DFT results

With Boltzmann equation in r2SCAN, with Te's mass set to 183.8, we obtain for Sc2TeO6 in P42/mnm (temperature: 300, mass of: Te, mass: 183.8) a share of κ_lat due to interband phonon tunnelling at 300 K (r2SCAN, Boltzmann equation, mass substitution on one element) of 2.37 %, a four-phonon scattering fraction for heat-carrying modes at 300 K from the Boltzmann transport equation with r2SCAN and an altered atomic mass for one element of 2.6 %, a phonon MFP at 50% κL accumulation at 300 K from the r2SCAN BTE with the atomic mass of one element modified of 79.9 nm, an a-axis lattice thermal conductivity κ_lat at 300 K with mass substitution on one element (r2SCAN, phonon BTE) of 17.44 W/(m K), a b-axis lattice thermal conductivity at 300 K (BTE, r2SCAN) with the atomic mass of one element changed of 17.44 W/(m K) and a lattice thermal conductivity along the c axis at 300 K (BTE, r2SCAN, one element's mass modified) of 17.63 W/(m K).
With Boltzmann equation in r2SCAN, with Tl's mass set to 114.8, we obtain for Ag2O4RhTl in P-31m, trigonal (temperature: 300, grain: 50, mass of: Tl, mass: 114.8) a share of κ_lat due to interband phonon tunnelling at 300 K (r2SCAN, Boltzmann equation, mass substitution on one element) of 4.70 %, a four-phonon scattering fraction for heat-carrying modes at 300 K from the Boltzmann transport equation with r2SCAN and an altered atomic mass for one element of 18.9 %, a phonon MFP at 50% κL accumulation at 300 K from the r2SCAN BTE with the atomic mass of one element modified of 28.0 nm, an a-axis lattice thermal conductivity κ_lat at 300 K with mass substitution on one element (r2SCAN, phonon BTE) of 8.41 W/(m K), a b-axis lattice thermal conductivity at 300 K (BTE, r2SCAN) with the atomic mass of one element changed of 8.41 W/(m K) and a lattice thermal conductivity along the c axis at 300 K (BTE, r2SCAN, one element's mass modified) of 6.05 W/(m K).
Calculations on magnesium fluosilicate (MgSiF6) in R-3, rhombohedral (temperature: 300, mass of: Si, mass: 195.1) with Boltzmann equation in r2SCAN, with Si's mass set to 195.1 yield a share of κ_lat due to interband phonon tunnelling at 300 K (r2SCAN, Boltzmann equation, mass substitution on one element) of 3.10 %, a four-phonon scattering fraction for heat-carrying modes at 300 K from the Boltzmann transport equation with r2SCAN and an altered atomic mass for one element of 14.9 %, a phonon MFP at 50% κL accumulation at 300 K from the r2SCAN BTE with the atomic mass of one element modified of 28.7 nm, an a-axis lattice thermal conductivity κ_lat at 300 K with mass substitution on one element (r2SCAN, phonon BTE) of 8.07 W/(m K), a b-axis lattice thermal conductivity at 300 K (BTE, r2SCAN) with the atomic mass of one element changed of 8.07 W/(m K) and a lattice thermal conductivity along the c axis at 300 K (BTE, r2SCAN, one element's mass modified) of 10.08 W/(m K).
Calculations on O4ScW in C2/m, monoclinic (temperature: 300, mass of: Sc, mass: 27.0) with Boltzmann equation in r2SCAN, with Sc's mass set to 27 yield a share of κ_lat due to interband phonon tunnelling at 300 K (r2SCAN, Boltzmann equation, mass substitution on one element) of 3.72 %, a four-phonon scattering fraction for heat-carrying modes at 300 K from the Boltzmann transport equation with r2SCAN and an altered atomic mass for one element of 4.3 %, a phonon MFP at 50% κL accumulation at 300 K from the r2SCAN BTE with the atomic mass of one element modified of 33.9 nm, an a-axis lattice thermal conductivity κ_lat at 300 K with mass substitution on one element (r2SCAN, phonon BTE) of 11.53 W/(m K), a b-axis lattice thermal conductivity at 300 K (BTE, r2SCAN) with the atomic mass of one element changed of 23.37 W/(m K) and a lattice thermal conductivity along the c axis at 300 K (BTE, r2SCAN, one element's mass modified) of 10.71 W/(m K).
Calculations on Si3C2S2 in P-4m2 (temperature: 300, mass of: C, mass: 28.0) with Boltzmann equation in r2SCAN+D4, with C's mass set to 28 yield a share of κ_lat due to interband phonon tunnelling at 300 K (r2SCAN, Boltzmann equation, mass substitution on one element) of 0.12 %, a four-phonon scattering fraction for heat-carrying modes at 300 K from the Boltzmann transport equation with r2SCAN and an altered atomic mass for one element of 3.7 %, a phonon MFP at 50% κL accumulation at 300 K from the r2SCAN BTE with the atomic mass of one element modified of 127.5 nm, an a-axis lattice thermal conductivity κ_lat at 300 K with mass substitution on one element (r2SCAN, phonon BTE) of 146.15 W/(m K), a b-axis lattice thermal conductivity at 300 K (BTE, r2SCAN) with the atomic mass of one element changed of 146.15 W/(m K) and a lattice thermal conductivity along the c axis at 300 K (BTE, r2SCAN, one element's mass modified) of 6.08 W/(m K).
Calculations on GeNiS in P213, cubic (temperature: 300, mass of: Ni, mass: 106.4) with Boltzmann equation in r2SCAN+rVV10, with Ni's mass set to 106.4 yield a share of κ_lat due to interband phonon tunnelling at 300 K (r2SCAN, Boltzmann equation, mass substitution on one element) of 1.00 %, a four-phonon scattering fraction for heat-carrying modes at 300 K from the Boltzmann transport equation with r2SCAN and an altered atomic mass for one element of 3.0 %, a phonon MFP at 50% κL accumulation at 300 K from the r2SCAN BTE with the atomic mass of one element modified of 151.2 nm, an a-axis lattice thermal conductivity κ_lat at 300 K with mass substitution on one element (r2SCAN, phonon BTE) of 21.00 W/(m K), a b-axis lattice thermal conductivity at 300 K (BTE, r2SCAN) with the atomic mass of one element changed of 21.00 W/(m K) and a lattice thermal conductivity along the c axis at 300 K (BTE, r2SCAN, one element's mass modified) of 21.00 W/(m K).
With Boltzmann equation in r2SCAN+rVV10, with Be's mass set to 130, we obtain for BeGa2GeP4 in I-42m, tetragonal (temperature: 300, mass of: Be, mass: 130.0) a share of κ_lat due to interband phonon tunnelling at 300 K (r2SCAN, Boltzmann equation, mass substitution on one element) of 0.21 %, a four-phonon scattering fraction for heat-carrying modes at 300 K from the Boltzmann transport equation with r2SCAN and an altered atomic mass for one element of 7.3 %, a phonon MFP at 50% κL accumulation at 300 K from the r2SCAN BTE with the atomic mass of one element modified of 354.9 nm, an a-axis lattice thermal conductivity κ_lat at 300 K with mass substitution on one element (r2SCAN, phonon BTE) of 40.60 W/(m K), a b-axis lattice thermal conductivity at 300 K (BTE, r2SCAN) with the atomic mass of one element changed of 40.60 W/(m K) and a lattice thermal conductivity along the c axis at 300 K (BTE, r2SCAN, one element's mass modified) of 39.44 W/(m K).
Calculations on aluminum orthotantalate (AlTaO4) in I41md, tetragonal (temperature: 300, mass of: Al, mass: 10.8) with Boltzmann equation in r2SCAN, with Al's mass set to 10.8 yield a share of κ_lat due to interband phonon tunnelling at 300 K (r2SCAN, Boltzmann equation, mass substitution on one element) of 4.00 %, a four-phonon scattering fraction for heat-carrying modes at 300 K from the Boltzmann transport equation with r2SCAN and an altered atomic mass for one element of 5.0 %, a phonon MFP at 50% κL accumulation at 300 K from the r2SCAN BTE with the atomic mass of one element modified of 42.2 nm, an a-axis lattice thermal conductivity κ_lat at 300 K with mass substitution on one element (r2SCAN, phonon BTE) of 12.97 W/(m K), a b-axis lattice thermal conductivity at 300 K (BTE, r2SCAN) with the atomic mass of one element changed of 12.97 W/(m K) and a lattice thermal conductivity along the c axis at 300 K (BTE, r2SCAN, one element's mass modified) of 11.93 W/(m K).